Computed values

* beta-Ga2O3 (C2/m) containing 1.6×10²¹ tellurium atoms per cubic centimeter in place of 4.17% of its gallium atoms, periodically repeated neutral dopants, site with 6 O neighbors and point symmetry m, r2SCAN lattice constants of the pristine host, no SOC: r2SCAN meta-GGA (remark: not checked against measurements; another form is close in energy, and other methods may prefer it) computed average energy of the spin-majority Te p gap state, referenced to the valence-band maximum 3.22 eV, computed bottom of the majority-spin Te p level in the gap above the valence band edge 3.07 eV, computed upper band edge of the in-gap Te p level (majority spin) above the VB edge 3.32 eV, occupancy of the majority-spin Te p level in the band gap 100 %, on-site Te contribution to the majority-channel Te p state in the forbidden gap 52 %